Simulation summary

Task: estimate the r²SCAN+rVV10 result for the band of the bend of OH bonded to Si (the lower in wavenumber of 2 such; 2 modes per cell) at the reacting site after the step O-H* + SiMe3(OMe) → O-SiMe2(OMe)* + CH4 on OH-terminated amorphous SiO2 (4.1 OH nm⁻²) (1.5 nm² cell) (remark: one small patch, and a learned potential made the glass; the product may have lower forms).
Answer: portion of the band attributable to the stated motion 52 %